First-principles data

Calculations on Immm V3B4(001) on P-4m2 Si3Ge(112) [diamond structure (110)] with r2SCAN+rVV10 (remark: this method failed a lab check: work of separation) yield a work of separation of 3.99 J/m². Calculations on Fd-3m MgCu2(110) on I-42d AgAlTe2(101) with r2SCAN+rVV10 (remark: this method failed a lab check: work of separation) yield a work of separation of 1.58 J/m². Calculations on Ga₂O₃(0001) [R3̄c] deposited on BN(0001) [P6₃/mmc] with r2SCAN+rVV10 yield a work of separation of 0.54 J/m², a shortest distance across of 2.58 Å and an interface dipole of 1.35 eV. Calculations on CuZn(110) on Sr-ended SrVO3(001) (cubic perovskite structure) with r2SCAN+rVV10 yield a work of separation of 0.99 J/m², a work of adhesion (at most twice the metal's surface energy) of 0.99 J/m² and a contact angle of 113 degrees. With r2SCAN+rVV10, we obtain for AlGaN₂(100) [Pmc2₁] [wurtzite (11-20)] deposited on BiNbO₄(010) [Pnna] a work of separation of 1.66 J/m², a shortest distance across of 1.88 Å and an interface dipole of 2.20 eV. With r2SCAN+rVV10, we obtain for Pm-3m NiAl(110) on Pm-3m SmRh(110) a work of separation of 2.81 J/m², a shortest distance across of 2.62 Å and a contact potential of 1.50 eV. Calculations on Co(0001) deposited on quartz-structured SiO₂(0001) with r2SCAN+rVV10 (remark: this method failed a lab check: a work of adhesion's change between two substrates) yield a work of separation of 0.32 J/m², a work of adhesion (at most twice the metal's surface energy) of 0.32 J/m² and a contact angle of 151 degrees. Measurements on Co on SiO2 find a work of adhesion of 0.901 J/m² (1803 K, liquid metal, in Ar, sessile drop). Calculations on SrWO₄(101) [I4₁/a] deposited on InSe(0001) [R3m] with r2SCAN+rVV10 yield a work of separation of 0.30 J/m², a shortest distance across of 3.11 Å and an interface dipole of -0.28 eV. With r2SCAN+rVV10, we obtain for Pb(001) deposited on Al-terminated V₂AlC(0001) a work of separation of 1.36 J/m², a work of adhesion (at most twice the metal's surface energy) of 0.93 J/m², a contact angle of 0 degrees and a spacing of 2.58 Å. With r2SCAN+rVV10, we obtain for Sr₂Ge(100) [Pnma] deposited on CuGaS₂(103) [I4̄2d] a work of separation of 1.60 J/m², a shortest distance across of 2.25 Å and an interface dipole of -3.06 eV. Calculations on Pm-3m TmTl(110) on Fm-3m CaF2(110) with r2SCAN+rVV10 (remark: this method failed a lab check: work of separation) yield a work of separation of 1.20 J/m². Calculations on Nb₃Si₂(111) [P4/mbm] deposited on Te(101̄0) [P3₁21] with r2SCAN+rVV10 (remark: this method failed a lab check: work of separation) yield a work of separation of 2.55 J/m². Calculations on Tl(0001) on HfO2(210) (polar orthorhombic hafnia structure) with r2SCAN+rVV10 (remark: this method failed a lab check: a work of adhesion's change between two substrates) yield a work of separation of 0.67 J/m², a work of adhesion (at most twice the metal's surface energy) of 0.67 J/m² and a contact angle of 65 degrees. With r2SCAN+rVV10, we obtain for P-4m2 InGaAs2(100) [zincblende (110)] on P-4m2 AlInAs2(100) [zincblende (110)] a work of separation of 1.73 J/m², a shortest distance across of 2.45 Å and an interface dipole of 0.04 eV. Calculations on TaGe₂(0001) [P6₂22] deposited on Ca₂PI(0001) [R3̄m] with r2SCAN+rVV10 (remark: this method failed a lab check: work of separation) yield a work of separation of 0.43 J/m². With r2SCAN+rVV10, we obtain for Fm-3m KI(100) on Pnna GeAsSe(001) a work of separation of 0.21 J/m², a shortest distance across of 3.77 Å and an interface dipole of -0.13 eV. With r2SCAN+rVV10, we obtain for Ag(111) deposited on N-terminated tungsten carbide-structured TaN(101̄2) a work of separation of 1.24 J/m², a work of adhesion (at most twice the metal's surface energy) of 1.24 J/m², a contact angle of 90 degrees and a spacing of 1.96 Å. With r2SCAN+rVV10, we obtain for Si₂N₂O(110) [Cmc2₁] deposited on CaCO₃(101̄4) [R3̄c] a work of separation of 1.54 J/m², a shortest distance across of 1.72 Å and an interface dipole of 1.68 eV. With r2SCAN+rVV10, we obtain for NbIr(110) [P4/mmm] deposited on GeTe(110) [Fm3̄m] (remark: this method failed a lab check: work of separation) a work of separation of 2.84 J/m². Calculations on Sr₄As₂O(001) [I4/mmm] deposited on Bi₂Se₃(0001) [R3̄m] with r2SCAN+rVV10 yield a work of separation of 0.58 J/m², a shortest distance across of 3.22 Å and an interface dipole of -1.35 eV. With r2SCAN+rVV10, we obtain for HfSi(210) [Pnma] deposited on HfC(100) [Fm3̄m] a work of separation of 1.99 J/m², a shortest distance across of 1.93 Å and a contact potential of -0.03 eV. Calculations on Ag(111) deposited on YOF(0001) with r2SCAN+rVV10 (remark: this method failed a lab check: a work of adhesion's change between two substrates) yield a work of separation of 0.44 J/m², a work of adhesion (at most twice the metal's surface energy) of 0.44 J/m² and a contact angle of 130 degrees. Calculations on MgAl₂O₄(110) [Fd3̄m] deposited on SrF₂(110) [Fm3̄m] with r2SCAN+rVV10 yield a work of separation of 1.05 J/m², a shortest distance across of 1.80 Å and an interface dipole of 1.34 eV. Calculations on FeGa₃(001) [P4₂/mnm] deposited on NbFeSb(100) [F4̄3m] with r2SCAN+rVV10 yield a work of separation of 2.84 J/m², a shortest distance across of 2.30 Å and an interface dipole of 0.58 eV.